1. O vacancy with added Cl near the amorphous Al₂O₃/amorphous InGaZnO₄ interface, in the amorphous Al₂O₃, 2.0 Å away from interface 1: HISS (remark: one site in one model; not checked against measurements) E_bind of Cl (isolated-atom reference, positive = stable against loss of the atom), same charge +1 with and without the atom 4.26 eV
2. a C dangling bond (backed by three C, a C on a Si site of the top layer) with added Cl near the interface of SiO2 on the polar faces of 4H-SiC (model 4), 1.1 Å into the 4H-SiC from interface 1, the Si face, (0001), of 4H-SiC against SiO2: HSE06 hybrid DFT (remark: one site in one model; the site was built around H, so may be tight; a lower structure may be missing; not checked against measurements) E_bind of Cl (isolated-atom reference, positive = stable against loss of the atom), same charge 0 with and without the atom 2.40 eV, energy gained on binding a free Cl atom with the Fermi level at the top of the 4H-SiC valence band 0.92 eV, E_bind(Cl) (isolated-atom reference, exothermic positive, EF at midgap of 4H-SiC) 2.40 eV, BE w.r.t. free Cl atom (positive = bound, EF at 4H-SiC CB edge) 2.40 eV
3. an O vacancy with added Cl near the interface of amorphous HfO2 on amorphous In2O3, 1.0 Å into the amorphous HfO2 from interface 1: HSE06 hybrid DFT (remark: one site in one model; a lower structure may be missing; not checked against measurements) Cl binding energy with EF at midgap of a-In₂O₃ (free-atom reference, positive = bound) 1.81 eV, energy gain on capture of a free Cl atom (positive if bound), Fermi level at the a-In₂O₃ conduction band minimum 2.82 eV
4. Ga dangling bond (backed by three N) with added Cl near the interface of Al2O3 on Al0.25Ga0.75N(0001), interface 1 (Al₂O₃ on Ga-polar Al₀.₂₅Ga₀.₇₅N(0001)), 0.8 Å into the Al₀.₂₅Ga₀.₇₅N: HSE06 hybrid DFT (remark: one site in one model; the site was built around H, so may be tight; a lower structure may be missing; the passivant also bonds to other atoms; not checked against measurements) binding energy relative to an isolated Cl atom (positive if bound) with the Fermi level at the valence band maximum of Al₀.₂₅Ga₀.₇₅N 0.22 eV
5. a Si dangling bond (backed by two Ge and one Si) with added Cl near the interface of HfO2/SiO2 on Si0.75Ge0.25(001) strained to Si, 0.6 Å into the Si0.75Ge0.25 from interface 4, the lower (001) face of Si0.75Ge0.25 against SiO2: HISS (remark: one site in one model; the site was built around H, so may be tight; a lower structure may be missing; not checked against measurements) E_bind of Cl (isolated-atom reference, positive = stable against loss of the atom), same charge 0 with and without the atom 3.09 eV, binding energy relative to an isolated Cl atom (positive if bound) with the Fermi level at the valence band maximum of Si₀.₇₅Ge₀.₂₅ 3.09 eV, Cl binding energy relative to the gas-phase atom (positive when bound, EF midway between the VBM and CBM of Si₀.₇₅Ge₀.₂₅) 3.09 eV, binding energy relative to an isolated Cl atom with the Fermi level at the conduction band minimum of Si₀.₇₅Ge₀.₂₅ (positive = bound) 2.72 eV
6. Si dangling bond (backed by two N and one O) with added Cl near the interface of SiO2 on Si3N4, in the amorphous Si₃N₄, 0.7 Å away from interface 2: HSE06 hybrid DFT (remark: one site in one model; its depth differs with its charge; the site was built around H, so may be tight; a lower structure may be missing; not checked against measurements) energy required to remove the Cl atom to a free atom, with the Fermi level at the VBM of amorphous Si₃N₄ 2.03 eV
7. Ge dangling bond with two Ge back bonds and one O back bond near the Ge(001)/Al₂O₃ interface after Cl addition, 0.8 Å deep in Ge, interface 1, top Al₂O₃/Ge(001) interface: HISS (remark: one site in one model; the site was built around H, so may be tight; a lower structure may be missing; not checked against measurements) E_bind of Cl (isolated-atom reference, positive = stable against loss of the atom), same charge 0 with and without the atom 3.25 eV, binding energy relative to an isolated Cl atom with the Fermi level at the Ge valence band maximum (positive = bound) 3.25 eV, energy gained on binding a free chlorine atom when the Fermi level lies at germanium mid-gap 3.09 eV, binding energy Eb with respect to a free Cl atom (EF at the Ge CBM, Eb > 0 if bound) 2.63 eV
8. O vacancy–Cl complex near the amorphous Al₂O₃/bixbyite In₂O₃(001) interface, in the amorphous Al₂O₃, 1.2 Å away from interface 1: r2SCAN meta-GGA (remark: one site in one model; a lower structure may be missing; not checked against measurements) energy gained by binding a free Cl atom with the Fermi level at the top of the valence band of bixbyite In₂O₃ 1.69 eV, Cl binding energy relative to the gas-phase atom (positive when bound, EF midway between the VBM and CBM of bixbyite In₂O₃) 2.53 eV, Cl removal energy referenced to the free atom at EF = Ev + Eg of bixbyite In₂O₃ (positive if bound) 3.36 eV